DFT results

Compound	Symmetry	System	Functional	Remark	Result
clean TiN(100)	-	surface N atom (bonded to 5 Ti, and to Zr of the adsorbate; 0.1 Å above the adsorbate-free surface's top heavy atom) beside the adsorbed product of the step ZrCp(NMe2)3 → Zr(C5H5)(NMe2)2* + NMe2*, adsorbed at a surface density of 0.86 × 10¹⁴ per cm²	RPBE ΔSCF on r2SCAN+rVV10 geometries	its lab check passed, but had no case like this; the program warned about the relaxation's electronic state; the product may have lower forms	N 1s core-level binding energy (CLBE, Fermi-level reference, aligned to one measured peak) 397.51 eV; XPS chemical shift of N 1s from the substrate component 0.29 eV
Pb-doped 4H-SiC (P6₃mc, 3.0×10²¹ cm⁻³, 6.25% of C sites substituted)	-	dopants: neutral and periodic, site: hexagonal, neighbors: 4 Si, lattice: undoped r2SCAN, site symmetry: 3m, SOC: off	DFT-r2SCAN	not checked against measurements; the structure may be peculiar to so small a cell; another form is close in energy, and other methods may prefer it; the doped cell is a semimetal	shift caused by doping in the lowest of the levels split from the top of the valence band -0.346 eV; spectral weight carried by the lowest component of the split valence band maximum 70 %; valence band edge shift due to doping (second split component from the bottom) 3.273 eV; spectral weight in the next-to-lowest level arising from valence band edge splitting 12 %
the reaction H2O* → OH* + H* on Rh(111) precovered with 2.5 Me-amd per nm²	-	1.57 nm² cell, Me-amd: N,N'-dimethylacetamidinate	optB88-vdW//rev-vdW-DF2	the same calculation in rev-vdW-DF2 missed its lab check on clean surfaces' barriers; any barrier to entering the layer is left out	saddle-point energy with respect to the gaseous reactant 0.29 eV
zirconium monocarbide	Fm-3m, No. 225	cadmium diffusing by the vacancy mechanism, C sublattice, paired with V_C, rich limits at the elemental references or the onset of spontaneous vacancy formation, other compounds not considered	PBEsol on r2SCAN geometries	the same calculation in r2SCAN missed its lab check; diffusion in real samples may be far faster	diffusion activation energy at the equilibrium vacancy concentration under Zr-rich conditions 3.15 eV; diffusion activation energy at the equilibrium vacancy concentration under C-rich conditions 4.11 eV
wet-etch step in which HF in water breaks the Si-O bond of the SiO2 cluster model Si(OH)3-OSi(OH)3	-	1 further explicit water, etchant at 1 mol/L, associative path	ωB97M-V/SMD//B3LYP-D4	this method missed its lab check	reactant complex (RC) electronic energy relative to infinitely separated reactants -33.7 kJ mol⁻¹; relative electronic energy of TS1 (Si–F formation and H transfer, separated reactants set to zero) 7.6 kJ mol⁻¹; electronic energy of intermediate 1 (adduct) referenced to the infinitely separated reactants -22.6 kJ mol⁻¹; electronic energy ΔE of the second TS (transfer of H) measured from the separated reactants -22.1 kJ mol⁻¹; INT2 (adduct) electronic energy relative to infinitely separated reactants -41.9 kJ mol⁻¹; E(TS3) − E(separated reactants) for the step with 2 H transfers -6.0 kJ mol⁻¹
amorphous In-Ga-Zn oxide (In:Ga:Zn = 2:3:1)	-	O atom (bonded to 2 Ga and 1 Zn; 3.40 Å from the defect) at interstitial H (charge -1; as a hydroxyl; nearest metals Ga at 2.5 Å, In at 2.6 Å, In at 2.7 Å, In at 3.0 Å and In at 3.2 Å)	HSE06 on r2SCAN geometries	such values missed their lab check; a learned potential made the glass; it may ionize in a larger cell; metals trap two of the electrons, and in HSE06 such forms are almost never as stable as charge +1	C_Q (e²qQ/h) of ¹⁷O -4.85 MHz
reactant complex of the gas-phase insertion Si(CH3)3(N(CH3)2) + GeH2 → CH3GeH2Si(CH3)2N(CH3)CH3	-	singlet state	r2SCAN-D4//ωB97X-D3(BJ)	not checked against measurements	relative enthalpy ΔH at 298 K (isolated reactants taken as zero) -121.6 kJ mol⁻¹
monoclinic hafnia	P2_1/c, No. 14	niobium–carbon defect pair (Nb_Hf–C_O), charge +2, spin 1/2, on the O site with 3 Hf at a mean 2.08 Å, about C1 symmetry, nucleus: Nb with 6 O at 1.99 to 2.19 Å and 1 C at 2.02 Å, part of the defect, 2.02 Å from the atom with the most spin	PBEsol on HSE06 geometries	transition-metal guests' couplings missed their lab check; much of the isotropic part may be the PAW potential's error; the PAW potential put a test molecule's isotropic part far off; the orbital term is left out, and may be large	isotropic hyperfine parameter a(⁹³Nb) 20.2 MHz